First-principles data

[r2SCAN] NbNiCu (Imm2, no. 44): CIELAB lightness L* = 78, CIE 1976 a* coordinate = 1, b* value = -3, CIELAB chroma = 4
[r2SCAN] HfTiMoRh (F-43m, no. 216): CIELAB lightness L* = 79, CIE 1976 a* coordinate = 2, b* value = -6, CIELAB chroma = 6